Computed values

| Crystal | Functional | Remark | Formation energy (against SiH4(g), HI(g) and H2(g)) [eV] |
|---|---|---|---|
| SiI adsorbed on Mo/Si-terminated tetragonal MoSi2(110) | RPBE//rev-vdW-DF2 | the same calculation in rev-vdW-DF2 missed its lab check | -1.19 |